When hydrogen interstitial close to the amorphous Al2O3/amorphous InGaZn4O7 interface (d = 1.7 Å from interface 2 into a-InGaZn4O7, bonding: 1 O (q = +1), 2 Zn (q = -1)) is calculated with HSE (remark: one site in one model; a metastable level; the glass itself may hold the carrier; this method missed its lab check; includes rebonding), the vertical transition level relative to the a-InGaZn4O7 valence band maximum, q = 0 → -1 is 3.01 eV, the energy gained by relaxing the defect in charge state -1 from the geometry of charge state 0 is 1.52 eV, the vertical transition level relative to the a-InGaZn4O7 valence band maximum, q = -1 → 0 is 0.35 eV, the energy gained by relaxing the defect in charge state 0 from the geometry of charge state -1 is 1.13 eV and the ΔQ (0/-1) is 6.9 amu^½ Å.

We ran HSE on hydrogen interstitial close to the amorphous HfO2/amorphous InGaZn4O7 interface (d = 3.4 Å from interface 1 into a-InGaZn4O7, bonding: 1 O (q = +1), 2 Zn (q = -1)) (remark: one site in one model; a metastable level; a charge may be bound only by the small cell; this method missed its lab check; includes rebonding) and found that its vertical transition level relative to the a-InGaZn4O7 valence band maximum, q = 0 → -1 is 2.72 eV, its energy gained by relaxing the defect in charge state -1 from the geometry of charge state 0 is 1.34 eV, its vertical transition level relative to the a-InGaZn4O7 valence band maximum, q = -1 → 0 is 0.43 eV, its energy gained by relaxing the defect in charge state 0 from the geometry of charge state -1 is 0.95 eV and its ΔQ (0/-1) is 6.5 amu^½ Å.